Mo2WAl (P4/mmm, no. 123) was studied in PBEsol+DMFT, where its largest lasting moment of a d shell in the paramagnet equals 0.140 μB, its largest instantaneous moment of a d shell equals 1.754 μB and its mass enhancement of the quasiparticles equals 1.118. Within PBEsol+DMFT, CaCuO2 (P4/mmm) is found to have a largest lasting moment of a d shell in the paramagnet of 0.216 μB and a largest instantaneous moment of a d shell of 0.787 μB. Within PBEsol+DMFT, Co6AgIrAl8 (Pm-3m) is found to have a largest lasting moment of a d shell in the paramagnet of 0.276 μB, a largest instantaneous moment of a d shell of 1.348 μB and a mass enhancement of the quasiparticles of 1.525. Within PBEsol+DMFT, Rh_{Be} in B3 BeSe (1 in 27) is found to have a largest lasting moment of a d shell in the paramagnet of 2.168 μB and a largest instantaneous moment of a d shell of 2.302 μB. NiB (Cmcm) was studied in PBEsol+DMFT, where its largest lasting moment of a d shell in the paramagnet equals 0.024 μB and its largest instantaneous moment of a d shell equals 1.055 μB. Ta_{Sn} in D019 Ti3Sn (1 in 6) was studied in PBEsol+DMFT, where its largest lasting moment of a d shell in the paramagnet equals 0.286 μB and its largest instantaneous moment of a d shell equals 1.702 μB. V2CO (Cmcm) was studied in PBEsol+DMFT, where its largest lasting moment of a d shell in the paramagnet equals 0.198 μB, its largest instantaneous moment of a d shell equals 1.759 μB and its mass enhancement of the quasiparticles equals 1.329. Within PBEsol+DMFT, Ba_{La} in LaMnNP (P4/nmm, no. 129) (1 in 8) is found to have a largest lasting moment of a d shell in the paramagnet of 1.205 μB and a largest instantaneous moment of a d shell of 2.192 μB. Bi_{Nb} (site 2 of 2) in Ca2Nb3O8 (C2/m, no. 12) (1 in 6) was studied in PBEsol+DMFT, where its largest lasting moment of a d shell in the paramagnet equals 0.292 μB and its largest instantaneous moment of a d shell equals 1.486 μB. ZrMnPt2 (I4/mmm, no. 139) was studied in PBEsol+DMFT, where its largest lasting moment of a d shell in the paramagnet equals 3.630 μB and its largest instantaneous moment of a d shell equals 3.763 μB. The (0001) face of CrAl3 (P6_3/mmc, no. 194) (9.1 Å film) was studied in PBEsol+DMFT, where its largest lasting moment of a d shell in the paramagnet equals 2.520 μB and its largest instantaneous moment of a d shell equals 3.040 μB. Within PBEsol+DMFT, merenskyite (PdTe2) is found to have a largest lasting moment of a d shell in the paramagnet of 0.030 μB and a largest instantaneous moment of a d shell of 0.818 μB.